When RbKNaSb [P63mc] is calculated with DFT (PBEsol), the average volume per atom is 38.4 Å³/atom.